ordered MgS0.5Te0.5 (Pmn21, No. 31), at a pressure of 1.5 GPa by DFT (r2SCAN) => volume 26.8 Å³/atom
MgNb2Rh3 (P4/mmm, No. 123) by hybrid DFT (HSE06) => volume 15.2 Å³/atom
In4GaAs5 (Imm2), -2% uniaxial strain along [100] by DFT (PBEsol) => lowest optical phonon at the zone centre (negative if imaginary) 43.31 cm⁻¹
Tl3OI (Pm-3m, No. 221) by SevenNet-0 (machine-learned potential) => volume 28.9 Å³/atom
ordered W0.8Mo0.2C (P-6m2, No. 187) by DFT (PBEsol) => elastic constant C33 969.4 GPa, elastic constant C44 311.4 GPa, Poisson's ratio (Hill average) 0.210, longitudinal speed of sound in a polycrystal 7.390 km/s, transverse speed of sound in a polycrystal 4.480 km/s, elastic Debye temperature 678.3 K
Al3PO7 (R3m, No. 160) by r2SCAN+rVV10 => energy of formation -3.10 eV/atom
Pd3PtGe4 (Pm, No. 6) by PET-MAD-S 1.6 (machine-learned potential) => shear modulus (Hill average) 50.69 GPa, Young's modulus (Hill average) 133.7 GPa, highest zone-centre vibration of the computed cell 229.5 cm⁻¹, energy of mixing from PtGe and PdGe in the Pnma structure -10.20 meV/atom, Poisson's ratio (Hill average) 0.319, longitudinal speed of sound in a polycrystal 4.308 km/s
CdAt3 (C2, No. 5) by DFT (r2SCAN) => hole mass (harmonic mean over directions) 1.221 m_e, shear modulus (Hill average) 3.49 GPa, Young's modulus (Hill average) 8.69 GPa, Poisson's ratio (Hill average) 0.244, longitudinal speed of sound in a polycrystal 1.274 km/s
gallium(III) antimonide-I, applied [001]–[110] shear of +1.2% by DFT (PBEsol) => computed band gap 0.00 eV; vs measured: unstrained GaSb (cubic, F-43m): band gap = 0.72 eV (300 K)
wurtzite beryllium monosulfide (P63mc, No. 186), at a pressure of 3 GPa by hybrid DFT (HSE06) => computed band gap 4.56 eV; vs measured: BeS (F-43m) at ambient pressure: band gap = 5.5 eV
WNbS2Se2 (Cm, No. 8) by vdW-DF-cx => density of states within about 0.4 eV of the Fermi level 0.401 states/eV per atom
YAg2Zn2 (I4/mmm, No. 139), (110) in-plane biaxial strain of -2.4% by DFT (r2SCAN) => lattice constant a 4.097 Å, lattice constant c 11.14 Å, density 7.740 g/cm³, mean distance to the nearest neighbour 2.605 Å, shortest distance from Ag to its first shell of neighbours 2.596 Å, longest distance from Ag to its first shell of neighbours 2.963 Å
Zr3MoPt2Si3 (Amm2, No. 38) by DFT (r2SCAN) => energy of formation -1.06 eV/atom
ordered Zr0.5Ti0.5Au4 (P4/m, No. 83) by PET-OMAD-S (machine-learned potential) => volume 17.0 Å³/atom
Rb2MnF5Br (I4mm) by PBEsol+U => hole mass (harmonic mean over directions) 1.597 m_e, largest spin moment on one atom 3.039 μB
Ti6CN5 (P-3m1) by mBEEF => volume 9.5 Å³/atom
LuScZnIn (I4/mmm, No. 139) by HSE12s => density of states within about 0.4 eV of the Fermi level 0.507 states/eV per atom, energy of mixing from Sc2ZnIn and Lu2ZnIn in the P4/mmm structure 9.429 meV/atom
ZnIn2TiO6 (R3, No. 146), -1.5% [0001] uniaxial strain by hybrid DFT (HSE06) => computed smallest direct gap 4.220 eV
MgV2O6 (magnesium metavanadate) (C2/m, No. 12), -1.2% [100] uniaxial strain by evGW0@r2SCAN (remark: doubtful: a label or description may not fit the structure that was computed) => computed band gap 5.41 eV
Zr2ZnN (Cmcm, No. 63) by DFT (r2SCAN) => density of states within about 0.2 eV of the Fermi level 0.449 states/eV per atom
AlGaSb2 (R3m), 2 + 2 superlattice by DFT (LDA) => volume 28.1 Å³/atom
MgYCo4 (F-43m, No. 216) by r2SCAN+rVV10 => energy of formation -0.08 eV/atom
ZnTeO4 (P2/c, No. 13) by DFT (r2SCAN) => density 6.377 g/cm³, mean distance to the nearest neighbour 1.916 Å, lattice constant a 4.702 Å, lattice constant b 5.660 Å, lattice constant c 5.042 Å, β of the conventional cell 94.14 °
La2AlSi (Amm2, No. 38) by DFT (PBEsol) => energy of formation -0.58 eV/atom
VGe2 (vanadium digermanide) (Fddd, No. 70) by HSEsol+SOC => density of states within about 0.2 eV of the Fermi level 0.364 states/eV per atom
CaMg3Si2 (Pn-3m, No. 224) by hybrid DFT (HSE06) => energy of mixing from Mg2Si and Ca2Si in the Fm-3m structure 72.80 meV/atom
Pb3Sn3S2Se4 (P-3m1, No. 164) by rev-vdW-DF2 => shear modulus (Hill average) 29.02 GPa, Young's modulus (Hill average) 72.77 GPa, elastic constant C11 85.79 GPa, elastic constant C12 24.48 GPa, elastic constant C13 37.36 GPa, elastic constant C33 73.28 GPa
CaAuLi (Imm2, No. 44) by DFT (PBEsol) => elastic Debye temperature 187.0 K
IrPt2Al2 (P-3m1, No. 164) by r2SCAN+rVV10 => density of states within about 0.2 eV of the Fermi level 0.230 states/eV per atom
ZrHfTiO (Immm) by DFT (PBEsol) => volume 15.6 Å³/atom
ZrGaAl2 (I4/mmm, No. 139) by DFT (LDA) => density of states within about 0.2 eV of the Fermi level 0.303 states/eV per atom, mean Fermi velocity 6.735 10⁵ m/s
MnPd2Pb (Fm-3m, No. 225) by DFT (r2SCAN) => net moment 1.12 μB/atom